Within SCAN0, BaAg2SnTe2SSe (P1) (remark: doubtful: it includes the strain energy of another functional's geometry) is found to have a ΔE_mix vs. P1 BaAg2SnS3Se and P1 BaAg2SnTe3Se of 12.77 meV atom⁻¹.